DFT results

With r2SCAN+rVV10, we obtain for Si$_2$Cl$_6$ adsorbed on amorphous Al$_2$O$_3$ with 7.2 F per nm² (molecular adsorption, coverage 0.90 nm⁻²) (remark: not checked against measurements; one small patch, and a learned potential made the glass; the surface is metastable, as it has a lower form) an adsorption energy E$_{ads}$ (negative = exothermic) of -0.78 eV. With HSE06-D3//r2SCAN+rVV10, we obtain for MoCl5 adsorbed on bare α-quartz SiO2(0001), closed by siloxane bridges (coverage 0.70 per nm², intact) (remark: not checked against measurements) an adsorption energy E$_{ads}$ (negative = exothermic) of -0.65 eV.